Computed values

AcOBr (space group P4/nmm), CB electrons by HSE06 + SOC -> thermoelectric power at 300 K and a carrier density of 1e+18 cm⁻³ -404 μV/K, thermoelectric power at 300 K and a carrier density of 1e+19 cm⁻³ -213 μV/K, thermoelectric power at 300 K and a carrier density of 1e+20 cm⁻³ -67 μV/K
GaYTe$_3$ (space group Ama2), mobile holes (h⁺) by r2SCAN + SOC (remark: The undoped crystal's own electrons and holes change the coefficient by 10 μV/K or more up to 10¹⁸ per cm³ at 600 K and up to 10¹⁹ at 900 K, and the second set's often at heavier doping and lower temperature too. Those values hang on the gap, and on giving electrons and holes the same relaxation time. r2SCAN usually makes a gap too narrow. HSE06 gives these bands a gap of 0.84 eV) -> thermoelectric power at 300 K and a carrier density of 1e+18 cm⁻³ 400 μV/K, thermoelectric power at 300 K and a carrier density of 1e+19 cm⁻³ 213 μV/K, thermoelectric power at 300 K and a carrier density of 1e+20 cm⁻³ 73 μV/K, thermoelectric power at 300 K and a carrier density of 1e+21 cm⁻³ 25 μV/K